gas-phase oxidative addition Pt(acac)2 + Si2H6 → Pt(SiH3)2(acac)2, acac: acetylacetonate by PBE0-D3(BJ)//ωB97X-D3(BJ) (remark: the same calculation in ωB97M-V missed its lab check on transition metals' reaction enthalpies) => reaction enthalpy at 298 K -85.5 kJ/mol
the gas-phase ligand exchange Rh(CH2CHCH2)(CO)2 + SiH2Cl2 → RhCl(CO)2 + SiH2ClCH2CHCH2 by PBE0-D3(BJ)//ωB97X-D3(BJ) (remark: not checked against measurements) => reaction enthalpy at 298 K 112.7 kJ/mol
gas-phase reaction WCl5 + cyclo[NHSiH2NHSiH2] → W(NHSiH2NHSiH2Cl)Cl4, second reactant: a molecular model of a silazane ring of two Si; surface modeled: silicon nitride by r²SCAN-D4//ωB97X-D3(BJ) (remark: not checked against measurements; a structure keeps a stray imaginary mode; strong spin-orbit coupling is left out) => reaction enthalpy at 298 K -156.9 kJ/mol
gas-phase reaction AlH2(iPr-amd) → AlH2(CH3) + CH3CH(CH3)NC(CH3)NCHCH3, iPr-amd: N,N'-diisopropylacetamidinate by r²SCAN-D4//PBE0-D3(BJ) (remark: the same calculation in ωB97M-V missed its lab check) => reaction enthalpy at 298 K 275.8 kJ/mol
gas-phase reaction RuOF → RuF + O by rev-vdW-DF2//PBE0-D3(BJ) (remark: not checked against measurements; a ground state's spin is unsure; spin-orbit coupling is treated only roughly) => reaction enthalpy at 298 K 621.1 kJ/mol
the gas-phase ligand exchange NbCl5 + Si2H6 → NbHCl4 + SiH3SiH2Cl by CCSD(T)//ωB97X-D3(BJ) (remark: not checked against measurements) => reaction enthalpy at 298 K 17.5 kJ/mol
gas-phase reaction HCl + Si(OCH3)(OSiH3)3 → CH3OH + SiCl(OSiH3)3, second reactant: a molecular model of a methoxy group; surface modeled: silica by PBE0-D3(BJ)//ωB97X-D3(BJ) (remark: not checked against measurements) => reaction enthalpy at 298 K 13.2 kJ/mol
reaction of SiH₃Cl with SiH₄ to form Si₂H₆ and HCl in the gas phase by PW6B95-D3(BJ)//ωB97X-D3(BJ) (remark: not checked against measurements) => reaction enthalpy at 298 K 87.0 kJ/mol
gas-phase reaction PbH2 → Pb + H2 by CCSD(T)//PBE0-D3(BJ) (remark: not checked against measurements; spin-orbit coupling is treated only roughly) => reaction enthalpy at 298 K -46.4 kJ/mol
the gas-phase protolysis TaCl5 + CH3OH → Ta(CH3O)Cl4 + HCl by CCSD(T)//ωB97X-D3(BJ) (remark: the same calculation in ωB97M-V missed its lab check on transition metals' reaction enthalpies) => reaction enthalpy at 298 K -41.5 kJ/mol
reaction of Rh(CH₂CHCH₂)₃ with SiH₂Cl₂ to form Rh(CH₂CHCH₂)₂(SiHCl₂) and CH₃CHCH₂ in the gas phase by PBE0-D3(BJ)//ωB97X-D3(BJ) (remark: not checked against measurements) => reaction enthalpy at 298 K -83.7 kJ/mol
the gas-phase reaction Zn(C2H5)Br → ZnBr + C2H5 by optB88-vdW//PBE0-D3(BJ) (remark: not checked against measurements) => reaction enthalpy at 298 K 264.8 kJ/mol
the gas-phase reaction Ge(acac)2 + H2O → Ge(OH)(acac) + Hacac, acac: acetylacetonato by r²SCAN-D4//PBE0-D3(BJ) (remark: not checked against measurements) => reaction enthalpy at 298 K -0.7 kJ/mol
gas-phase reaction CH3C(O)CHCCH2 → CH2CCHCO + CH3 by optB88-vdW//PBE0-D3(BJ) (remark: not checked against measurements) => reaction enthalpy at 298 K 342.6 kJ/mol
the gas-phase reaction WO2Br2 → WO2Br + Br by rev-vdW-DF2//PBE0-D3(BJ) (remark: not checked against measurements) => reaction enthalpy at 298 K 393.1 kJ/mol
the gas-phase reaction Al(N(CH3)2)2I → Al(N(CH3)2)I + N(CH3)2 by RPBE//PBE0-D3(BJ) (remark: not checked against measurements) => reaction enthalpy at 298 K 299.7 kJ/mol